* tetragonal Tl3CuNa4 (space group P-4m2, #115): PET-OMAD-S (machine-learned potential) C44 13.57 GPa
* tetragonal PbNbSr2O6 (space group P4/mmm, #123): DFT (LDA) volume per atom 14.4 Å³/atom
* trigonal ZnCuO2 (space group P3m1, #156): SevenNet-0 (machine-learned potential) GH 22.67 GPa, modulus of elasticity (Hill average) 64.09 GPa, C11 160.8 GPa, C12 123.4 GPa, C13 96.69 GPa, C33 157.9 GPa
* A-gadolinium(III) oxide: SCAN magnetic moment per atom 2.80 μB per atom